First-principles data

Rh2PtIn (No. 139), Ag_In defect, substituted fraction x = 1/8 | r2SCAN meta-GGA | substitution energy E_sub 1.77 eV
Ti2In2N(10-11) slab (No. 166), film thickness 8.1 Å | DFT (PBEsol) | γ_surf 1.77 J/m²
Mg12PtIn3 (P4/mmm), neutral Pt interstitial, 32-atom cell, from the pure elements | r2SCAN meta-GGA | ΔEf -0.65 eV
TlHF2(100) slab (No. 140), film thickness 5.9 Å | DFT (PBEsol) | ionisation energy 7.05 eV